crystal; space group; method; remark; result
Rh5Zn4Si; P4/mmm; r2SCAN; -; ρλ figure of merit along the worst transport axis 25.1 ×10⁻¹⁶ Ω m²
orthorhombic CuAgIn; Ima2; r2SCAN; -; "bandwidth of hyperbolic dispersion 0.00 eV; ⟨ε2^inter⟩ (800–2500 nm) 54"
V3PtC; Imma; r2SCAN; -; "wavelength at the reflectance minimum 500 nm; reflectance at the dip minimum 50 %"
C20H18; C2; r2SCAN+rVV10; -; effective mass of electrons 4.20 m_0
rhombohedral Ba2PdAgAl6; R-3m; r2SCAN; -; "reflectance at a wavelength of 450 nm 56 %; reflectance at a wavelength of 550 nm 56 %; reflectance at a wavelength of 633 nm 55 %; reflectance at a wavelength of 650 nm 55 %"
BaMgRhAl2; P4/mmm; r2SCAN; -; D(EF) 0.36 per eV per atom
YSc2Al3; P4/mmm; r2SCAN; -; E_f -0.5 eV atom⁻¹
orthorhombic TaNbB3; Cmcm; r2SCAN; -; D(EF) 0.26 per eV per atom
trigonal TaNbCSe2; P3m1; r2SCAN+rVV10; metallic, and in good metals electrons carry most of the heat; "B/G 1.47; compressional wave velocity 4.00 km s⁻¹; vt 2.39 km s⁻¹; average speed of sound 2.65 km s⁻¹; T_Debye 304 K; minimal lattice thermal conductivity (k_min) 0.73 W m⁻¹ K⁻¹"
Y6MnAl2; P-62m; r2SCAN; -; "Bader volume averaged over Y sites 21.3 Å³; Bader volume averaged over Mn sites 39.4 Å³; Bader volume averaged over Al sites 40.7 Å³"
triclinic Sc13Co2; P-1; r2SCAN; -; "mean Bader effective charge QB of Sc 0.62 e; mean Bader effective charge QB of Co -3.47 e"
monoclinic C9H3N3; P2_1; r2SCAN+rVV10; -; E_f 0.3 eV atom⁻¹